Simulation summary

C at the Si site with added H near the interface between SiO2 and 4H-SiC(11-20), 0.9 Å deep in the 4H-SiC, measured from interface 1; r2SCAN meta-GGA (remark: one site in one model; a metastable level in HSE06; its depth differs with its charge; the same calculation in HSE06 missed its lab check); Et − Ev (+1/0), 4H-SiC 1.48 eV; Et − Ev (0/-1), 4H-SiC 1.00 eV
O vacancy with added H near the Al2O3/4H-SiC(0001) interface, depth 0.8 Å in a-Al2O3 from interface 1, on Si-face 4H-SiC (0001); TASK (remark: one site in one model; one charge is only metastable; the same calculation in HSE06 missed its lab check); Et − Ev (+1/0), 4H-SiC 3.28 eV